At the r2SCAN+rVV10 level, α-In₂Se₃ [P6₃mc, hexagonal] shows a total magnetic moment per atom of 0.00 μB/atom.
At the HSE06 hybrid DFT level, orthorhombic Cs₂AgVSe₄ [Fddd, orthorhombic] shows a total magnetic moment per atom of 0.00 μB/atom.
According to r2SCAN+rVV10, orthorhombic NbVS₄ [Pbcm, orthorhombic] has a total magnetic moment per atom of 0.00 μB/atom.
At the r2SCAN meta-GGA level, orthorhombic WMn₂B₄ [Immm, orthorhombic] shows a total magnetic moment per atom of 0.60 μB/atom.
According to r2SCAN meta-GGA, trigonal LaSn₃Si₃ [P-3, trigonal] has a total magnetic moment per atom of 0.00 μB/atom.
According to r2SCAN meta-GGA, orthorhombic FePtSi₂ [Pmc2₁, orthorhombic] has a total magnetic moment per atom of 0.00 μB/atom.
At the r2SCAN meta-GGA level, cubic Ti₈VCr₃Sn₄ [P-43m, cubic] shows a total magnetic moment per atom of 0.06 μB/atom.
According to r2SCAN meta-GGA, trigonal Al₃B₂ [P3, trigonal] has a total magnetic moment per atom of 0.00 μB/atom.
At the r2SCAN meta-GGA level, monoclinic Cs₅Au₅HgBi₄ [P2/c, monoclinic] shows a total magnetic moment per atom of 0.00 μB/atom.
According to r2SCAN meta-GGA, tetragonal NbCrCo₂ [I4/mmm, tetragonal] has a total magnetic moment per atom of 1.27 μB/atom.
At the r2SCAN+rVV10 level, tetragonal KNbMoO₆ [P4bm, tetragonal] shows a total magnetic moment per atom of 0.00 μB/atom.
According to r2SCAN+rVV10, CaB2C2 [Cmce] has a total magnetic moment per atom of 0.00 μB/atom.
According to r2SCAN meta-GGA, cubic V₄MnCo₃ [Im-3m, cubic] has a total magnetic moment per atom of 0.73 μB/atom.
At the r2SCAN meta-GGA level, tetragonal Fe₄C [I4/mmm, tetragonal] shows a total magnetic moment per atom of 2.11 μB/atom.
At the r2SCAN meta-GGA level, rhombohedral Ba₂HfIrO₆ [R-3m, rhombohedral] shows a total magnetic moment per atom of 0.00 μB/atom.
At the r2SCAN+rVV10 level, monoclinic Tm₂GeTe₄ [P2, monoclinic] (remark: 4f moments left out) shows a total magnetic moment per atom of 0.00 μB/atom.
According to r2SCAN meta-GGA, tetragonal Mo₅Si₂ [I4₁/amd, tetragonal] has a total magnetic moment per atom of 0.00 μB/atom.
According to r2SCAN meta-GGA, orthorhombic Ti₂TcO₆ [Pbcn, orthorhombic] has a total magnetic moment per atom of 0.33 μB/atom.
At the r2SCAN meta-GGA level, monoclinic In₄WO₅ [P2₁/c, monoclinic] shows a total magnetic moment per atom of 0.00 μB/atom.
According to r2SCAN meta-GGA, cubic YBO₃ [Pm-3m, cubic] has a total magnetic moment per atom of 0.00 μB/atom.
According to r2SCAN meta-GGA, TaNi4CuZn3Ga [R3m] has a total magnetic moment per atom of 0.00 μB/atom.
At the r2SCAN+rVV10 level, Mn2VTe5 [C2/c] shows a total magnetic moment per atom of 1.38 μB/atom.
At the r2SCAN+rVV10 level, Co2Sc2Se5 [Cm] shows a total magnetic moment per atom of 0.00 μB/atom.
According to r2SCAN+rVV10, monoclinic AuGaTiS₄ [C2/m, monoclinic] has a total magnetic moment per atom of 0.00 μB/atom.
According to r2SCAN meta-GGA, trigonal W₃SiN₅ [P-3, trigonal] has a total magnetic moment per atom of 0.00 μB/atom.
At the r2SCAN meta-GGA level, PdGa4O8 [C2/m] shows a total magnetic moment per atom of 0.00 μB/atom.
At the r2SCAN meta-GGA level, Li7O3 [P63/mmc] shows a total magnetic moment per atom of 0.00 μB/atom.
At the r2SCAN meta-GGA level, orthorhombic Hf₇Co₆Cu₂Sb₈ [Imm2, orthorhombic] shows a total magnetic moment per atom of 0.00 μB/atom.
At the r2SCAN+U level, cubic ScTi₃O₆ [I2₁3, cubic] shows a total magnetic moment per atom of 0.30 μB/atom.
According to r2SCAN+rVV10, monoclinic Mg₃VN₂Se₂ [P2₁/c, monoclinic] (remark: the magnetic order is undecided) has a total magnetic moment per atom of 0.12 μB/atom.
At the r2SCAN+rVV10 level, Mg3AgSb3 [Cm] shows a total magnetic moment per atom of 0.00 μB/atom.
According to r2SCAN meta-GGA, cubic ZrPtGe [F-43m, cubic] has a total magnetic moment per atom of 0.00 μB/atom.